Crystal & System & Method & Remark & Result \\
\hline
clean Si(001)-2x1 & reaction SiHCl3(g) → SiCl3* + H* (dissociative adsorption; SiCl3 goes to the Ge atom and H to the Si atom) at the two atoms of one dimer (bare Si and bare Ge), periodic surface cell, 2.36 nm² & transition-state theory on HSE06-D3(BJ)//r2SCAN+rVV10 & r2SCAN+rVV10 missed its lab check on barriers & log10 of the rate constant in s⁻¹ from the adsorbed state at 800 °C 9.8; log10 of the rate constant in s⁻¹ from the adsorbed state at 1000 °C 10.1 \\
AlN(10$\bar{1}$0) with Al-NH$_{2}$ and N-H surface groups, one on each top Al and N atom & reaction N-H* + MgCp2 → N-Mg(C5H5)* + CpH (first ligand exchange), periodic surface cell, 0.93 nm² & transition-state theory on rev-vdW-DF2//r2SCAN+rVV10 & r2SCAN+rVV10 missed its lab check on barriers; a higher saddle may lie on the way; the products lie above the transition state & log10 of the rate constant in s⁻¹ from the adsorbed state at 100 °C 2.3; log10 of the rate constant in s⁻¹ from the adsorbed state at 200 °C 4.6; log10 of the rate constant in s⁻¹ from the adsorbed state at 300 °C 6.1; log10 of the rate constant in s⁻¹ from the adsorbed state at 400 °C 7.1 \\
Si(001)-(2×1) with all other surface sites capped by H & reaction PH2* + H* → PH* + H2(g) (elimination from an adsorbed fragment; the group's H leaves with the other site's H, and its P atom bonds to that site) at the two atoms of one dimer (Si-PH2 and Si-H), periodic surface cell, 2.36 nm² & transition-state theory on r2SCAN+rVV10 & not checked against measurements; a spin crossing wasn't calculated & log10(k/s⁻¹) at 400 °C -3.6; log10(k/s⁻¹) at 600 °C 0.5; log10(k/s⁻¹) at 800 °C 3.2; log10(k/s⁻¹) at 1000 °C 5.0 \\
α-cristobalite SiO2(101) with 4.9 single silanols per nm² & reaction O-AlMe(OiPr)* + H2O + H2O → O-Al(OH)(OiPr)* + CH4 + H2O (co-reactant's ligand exchange; following O-H* + AlMe2(OiPr) → O-AlMe(OiPr)* + CH4; the grafted Al is bonded to one O and one OH of the surface), 1.63 nm² cell & transition-state theory on r2SCAN+rVV10 & this method missed its lab check on barriers & log10 of the rate constant in s⁻¹ from the adsorbed state at 100 °C -1.4; log10 of the rate constant in s⁻¹ from the adsorbed state at 200 °C 1.5; log10 of the rate constant in s⁻¹ from the adsorbed state at 300 °C 3.3; log10 of the rate constant in s⁻¹ from the adsorbed state at 400 °C 4.6 \\
clean (11$\bar{2}$0) surface of AlN & reaction Ge (adatom) + Al (top layer) → Ge (top layer) + Al (adatom) (an adatom's exchange into the top layer), periodic surface cell, 1.07 nm² & transition-state theory on RPBE//r2SCAN+rVV10 & not checked against measurements; a higher saddle may lie on the way & log10(k/s⁻¹) at 1100 °C 4.0; log10(k/s⁻¹) at 1350 °C 5.4; log10(k/s⁻¹) at 1600 °C 6.5 \\
TiN(111), with a full layer of NH in the places of the next N & reaction N-H* + N-TiCl3* → (N)2TiCl2* + HCl (later ligand exchange; following N-H* + TiCl4 → N-TiCl3* + HCl; the grafted Ti is bonded to one N and two NH of the surface), periodic surface cell, 0.93 nm² & transition-state theory on r2SCAN+rVV10 & this method missed its lab check on barriers; the products lie above the transition state & log10[k(100 °C)/s⁻¹], starting from an intermediate 5.6; log10[k(200 °C)/s⁻¹], starting from an intermediate 7.1; log10[k(300 °C)/s⁻¹], starting from an intermediate 8.1; log10[k(400 °C)/s⁻¹], starting from an intermediate 8.8 \\
clean Si(001)-2×1, with one Ga atom just under the site & reaction Si2H6(g) → Si2H5* + H* (dissociative adsorption) at the two atoms of one dimer (bare Si and bare Si), 2.36 nm² cell & transition-state theory on HSE06-D3(BJ)//r2SCAN+rVV10 & r2SCAN+rVV10 missed its lab check on barriers & log10 of the rate constant in s⁻¹ from the adsorbed state at 1000 °C 11.6 \\
clean (10$\bar{1}$0) surface of GaN & reaction Mg (adatom) + Ga (top layer) → Mg (top layer) + Ga (adatom) (an adatom's exchange into the top layer), periodic surface cell, 1.32 nm² & transition-state theory on RPBE//r2SCAN+rVV10 & not checked against measurements & log10(k/s⁻¹) at 700 °C 9.4; log10(k/s⁻¹) at 900 °C 10.0; log10(k/s⁻¹) at 1100 °C 10.4 \\
clean Si$_{0.75}$Ge$_{0.25}$(001)-(2×1), coherently strained to the Si lattice constant (−1.0%) & reaction PH3(g) → PH2* + H* (dissociative adsorption) at the two atoms of one dimer (bare Si and bare Si), periodic surface cell, 2.36 nm² & transition-state theory on RPBE//r2SCAN+rVV10 & r2SCAN+rVV10 missed its lab check on barriers; one random arrangement of the alloy & log10 of the rate constant in s⁻¹ from the adsorbed state at 800 °C 9.2; log10 of the rate constant in s⁻¹ from the adsorbed state at 1000 °C 9.7 \\
clean Ge(001)-2x1 & reaction Ga (second layer) + Ge (top layer) → Ga (top layer) + Ge (second layer) (direct exchange between the top two layers; the two bonded atoms swap places directly, with no adatom or vacancy to help), periodic surface cell, 2.56 nm² & transition-state theory on RPBE//r2SCAN+rVV10 & not checked against measurements & log10(k/s⁻¹) at 300 °C 7.3; log10(k/s⁻¹) at 400 °C 8.2; log10(k/s⁻¹) at 500 °C 8.9 \\
bare a-InGaZnO$_{4}$ & reaction NH3 → NH2* + H* (dissociative adsorption), slab area 1.16 nm² per cell & transition-state theory on RPBE//r2SCAN+rVV10 & r2SCAN+rVV10 missed its lab check on barriers; one patch of a glass that a learned potential made & log10 of the rate constant (s⁻¹) for reaction from the adsorbed state at 100 °C 1.1; log10 of the rate constant (s⁻¹) for reaction from the adsorbed state at 200 °C 3.5; log10 of the rate constant (s⁻¹) for reaction from the adsorbed state at 300 °C 5.1; log10 of the rate constant (s⁻¹) for reaction from the adsorbed state at 400 °C 6.2 \\
β-Si$_{3}$N$_{4}$(0001) bearing 6.0 NH$_{2}$ groups and 6.0 NH groups per nm² & reaction N-H* + CoCp2 → N-Co(C5H5)* + CpH (first ligand exchange), periodic surface cell, 1.50 nm² & transition-state theory on r2SCAN+rVV10 & this method missed its lab check on barriers; a spin crossing wasn't calculated & log10 of the rate constant in s⁻¹ from the adsorbed state at 100 °C -12.9; log10 of the rate constant in s⁻¹ from the adsorbed state at 200 °C -7.6; log10 of the rate constant in s⁻¹ from the adsorbed state at 300 °C -4.1; log10 of the rate constant in s⁻¹ from the adsorbed state at 400 °C -1.7 \\
otherwise H-covered 4H-SiC(0001) with bilayer steps & reaction Al(CH3)3(g) → Al(CH3)2* + CH3* (dissociative adsorption) at two neighbouring atoms of a step's edge (bare C and bare C), 2.62 nm² cell & transition-state theory on r2SCAN+rVV10 & this method missed its lab check on barriers; a barrierless path may exist; a lower path may exist; a spin crossing wasn't calculated; its electronic state is in doubt & log10 of the rate constant in s⁻¹ from the adsorbed state at 1100 °C 8.0; log10 of the rate constant in s⁻¹ from the adsorbed state at 1350 °C 8.7; log10 of the rate constant in s⁻¹ from the adsorbed state at 1600 °C 9.1 \\
otherwise H-covered GaN(0001) surface at −3.0% biaxial in-plane strain & reaction CH3* + H* → CH4(g) (recombinative desorption) at two neighbouring top atoms (Ga-CH3 and Ga-H), three-quarters of the surface atoms H-terminated, A = 0.99 nm² per cell & transition-state theory on r2SCAN+rVV10 & this method missed its lab check on barriers & log10(k/s⁻¹) at 700 °C 0.1; log10(k/s⁻¹) at 900 °C 2.3; log10(k/s⁻¹) at 1100 °C 3.9 \\
(100) ScF$_{3}$ at the fivefold site & ligand transfer F* + Hacac → acac* + HF, which hands acac to a top Sc atom (originally bonded to 5 F), 1.62 nm^2 surface supercell & transition-state theory on r2SCAN+rVV10 & this method missed its lab check on barriers; a higher saddle may lie on the way; a lower path may exist; the products lie above the transition state & log10 of the rate constant (s⁻¹) from the adsorbed state at 150 °C 2.3; log10 of the rate constant (s⁻¹) from the adsorbed state at 250 °C 4.2; log10 of the rate constant (s⁻¹) from the adsorbed state at 350 °C 5.4 \\
Nb(110) with 7.3 F per nm² on its terrace & etch step *NbOF + *F → NbOF2(g) (the Nb is an adatom, and takes F from the terrace), 1.23 nm² cell & transition-state theory on rev-vdW-DF2//r2SCAN+rVV10 & not checked against measurements; the products lie above the transition state & log10(k/s⁻¹) for barrier crossing at 25 °C 0.2; log10(k/s⁻¹) for barrier crossing at 250 °C 5.8; log10(k/s⁻¹) for barrier crossing at 600 °C 8.9 \\
amorphous HfO$_{2}$ with 6.7×10¹⁴ F atoms/cm² & ligand transfer F* + AlH(CH3)2 → H* + AlF(CH3)2, which hands H to a top Hf atom (originally bonded to 5 F and 1 O), 1.19 nm^2 surface supercell & transition-state theory on ωB97M-V//r2SCAN+rVV10 & r2SCAN+rVV10 missed its lab check on barriers; a higher saddle may lie on the way; a lower path may exist; one patch of a glass that a learned potential made; the barrier may be largely the molecule's release from another site; the products lie above the transition state; the surface is metastable, as it has a lower form & log10 of the rate constant (s⁻¹) from the adsorbed state at 150 °C -1.1; log10 of the rate constant (s⁻¹) from the adsorbed state at 250 °C 1.4; log10 of the rate constant (s⁻¹) from the adsorbed state at 350 °C 3.1 \\
Re(0001) with 3.8 Cl/nm² on the terrace & etch step *ReCl3 + *Cl → ReCl4(g) (the Re is an adatom, and takes Cl from the terrace), 1.05 nm^2 surface supercell & transition-state theory on RPBE//r2SCAN+rVV10 & not checked against measurements; a higher saddle may lie on the way; a structure isn't fully relaxed; the path was followed in a higher electronic state; the products lie above the transition state & log10(k/s⁻¹) for barrier crossing at 25 °C -0.2; log10(k/s⁻¹) for barrier crossing at 250 °C 5.5; log10(k/s⁻¹) for barrier crossing at 600 °C 8.5 \\
hydroxylated ZnO (wurtzite) (0001), 5.6 bridging OH/nm^2 & reaction O-H* + SnMe(NMe2)3 → O-SnMe(NMe2)2* + HNMe2 (first ligand exchange), periodic surface cell, 1.08 nm² & transition-state theory on HSE06-D3(BJ)//r2SCAN+rVV10 & r2SCAN+rVV10 missed its lab check on barriers; the polar slab has an unscreened field & log10 of the rate constant in s⁻¹ from the adsorbed state at 100 °C 9.5; log10 of the rate constant in s⁻¹ from the adsorbed state at 200 °C 10.2; log10 of the rate constant in s⁻¹ from the adsorbed state at 300 °C 10.6; log10 of the rate constant in s⁻¹ from the adsorbed state at 400 °C 10.9 \\
OH-covered bixbyite In$_{2}$O$_{3}$(111), bridging OH site density 3.4 per nm² & reaction O-H* + MoO2Cl2 → O-MoO2Cl* + HCl (first ligand exchange), periodic surface cell, 1.78 nm² & transition-state theory on HSE06-D3(BJ)//r2SCAN+rVV10 & r2SCAN+rVV10 missed its lab check on barriers; a more strongly bound state lies off this path; the products lie above the transition state & log10 of the rate constant in s⁻¹ from the adsorbed state at 100 °C 5.0; log10 of the rate constant in s⁻¹ from the adsorbed state at 200 °C 6.7; log10 of the rate constant in s⁻¹ from the adsorbed state at 300 °C 7.8; log10 of the rate constant in s⁻¹ from the adsorbed state at 400 °C 8.5 \\
pristine Ru(0001) surface & reaction SiMe3* → SiMe2* + Me* (further dissociation; following SiMe3(NMe2) → SiMe3* + NMe2*; the grafted Si is bonded to three Ru of the surface), periodic surface cell, 1.01 nm² & transition-state theory on rev-vdW-DF2//r2SCAN+rVV10 & not checked against measurements & log10(k/s⁻¹) at 100 °C 10.2; log10(k/s⁻¹) at 200 °C 10.7; log10(k/s⁻¹) at 300 °C 11.0; log10(k/s⁻¹) at 400 °C 11.3 \\
clean Si(001)-2×1, strained by −1.5% in its plane & reaction Al (adatom) + Si (top layer) → Al (top layer) + Si (adatom) (an adatom's exchange into the top layer), 2.29 nm² cell & transition-state theory on HSE06-D3(BJ)//r2SCAN+rVV10 & not checked against measurements; a lower path may exist & log10(k/s⁻¹) at 400 °C 0.5; log10(k/s⁻¹) at 600 °C 3.4; log10(k/s⁻¹) at 800 °C 5.2; log10(k/s⁻¹) at 1000 °C 6.4 \\
clean InN(0001) with N adatoms & reaction 2 N (adatoms) → N2(g) (desorption of a group V dimer) at two adatoms in neighbouring hollows (bare N and bare N), not counting the cost of moving one adatom there from the 2×2 pattern, 1.30 nm² cell & transition-state theory on rev-vdW-DF2//r2SCAN+rVV10 & not checked against measurements; a spin crossing wasn't calculated & log10(k/s⁻¹) at 400 °C 1.6; log10(k/s⁻¹) at 550 °C 3.8; log10(k/s⁻¹) at 700 °C 5.4 \\
otherwise clean GaN(10-10), with one In atom in the nearest like top site that isn't bonded to the site & reaction H* + H* → H2(g) (recombinative desorption) at two bonded surface atoms (Ga-H and N-H), periodic surface cell, 1.32 nm² & transition-state theory on r2SCAN+rVV10 & this method missed its lab check on barriers & log10(k/s⁻¹) at 700 °C 1.3; log10(k/s⁻¹) at 900 °C 3.4; log10(k/s⁻¹) at 1100 °C 4.8 \\
otherwise H-covered Ge(001)-2×1 & reaction SiH3* + H* → SiH2* + H2(g) (elimination from an adsorbed fragment; the group's H leaves with the other site's H) at neighbouring atoms of two dimers in one row (Ge-SiH3 and Ge-H), 2.56 nm² cell & transition-state theory on rev-vdW-DF2//r2SCAN+rVV10 & not checked against measurements; may be too high, as the path was followed without spin & log10(k/s⁻¹) at 300 °C -5.0; log10(k/s⁻¹) at 400 °C -2.2; log10(k/s⁻¹) at 500 °C -0.1 \\
W(110) with 0.9 F/nm² on the terrace & etch step *WF4 + *F → WF5(g) (the W is an adatom, and takes F from the terrace), 1.13 nm^2 surface supercell & transition-state theory on r2SCAN+rVV10 & not checked against measurements; a higher saddle may lie on the way; the products lie above the transition state & log10(k/s⁻¹) for barrier crossing at 25 °C -1.9; log10(k/s⁻¹) for barrier crossing at 250 °C 4.0; log10(k/s⁻¹) for barrier crossing at 600 °C 7.2 \\
clean Si0.5Ge0.5(001)-2×1, strained to the lattice of Si (−2.0%) & reaction B (adatom) + Si (top layer) → B (top layer) + Si (adatom) (an adatom's exchange into the top layer), 2.36 nm² cell & transition-state theory on HSE06-D3(BJ)//r2SCAN+rVV10 & not checked against measurements; its electronic state is in doubt; one random arrangement of the alloy & log10(k/s⁻¹) at 400 °C 7.5; log10(k/s⁻¹) at 600 °C 8.8; log10(k/s⁻¹) at 800 °C 9.7; log10(k/s⁻¹) at 1000 °C 10.3 \\
clean (110) surface of InP & reaction Al (adatom) + In (top layer) → Al (top layer) + In (adatom) (an adatom's exchange into the top layer), periodic surface cell, 1.47 nm² & transition-state theory on RPBE//r2SCAN+rVV10 & not checked against measurements & log10(k/s⁻¹) at 400 °C 7.1; log10(k/s⁻¹) at 550 °C 8.2; log10(k/s⁻¹) at 700 °C 8.9 \\
Au(111) with 0.9 Cl/nm² on the terrace & etch step *AuCl + *Cl → AuCl2(g) (the Au is an adatom, and takes Cl from the terrace), 1.16 nm^2 surface supercell & transition-state theory on RPBE//r2SCAN+rVV10 & not checked against measurements; the products lie above the transition state; the saddle may be that of another motion & log10(k/s⁻¹) for barrier crossing at 25 °C 11.5; log10(k/s⁻¹) for barrier crossing at 250 °C 11.9; log10(k/s⁻¹) for barrier crossing at 600 °C 12.1 \\
GaAs(110), with one OH on each top Ga and one H on each top As & etch step *Ga + *OH + HI(g) → *Ga-I + H2O(g) (HI turning OH into H2O), 1.35 nm^2 surface supercell & transition-state theory on RPBE//r2SCAN+rVV10 & not checked against measurements; a higher saddle may lie on the way; the saddle covers only a later part of the step; the surface is metastable, as it has a lower form & log k (k in s⁻¹) for barrier crossing from the initial state at 25 °C 8.2; log k (k in s⁻¹) for barrier crossing from the initial state at 250 °C 9.9; log k (k in s⁻¹) for barrier crossing from the initial state at 600 °C 10.8 \\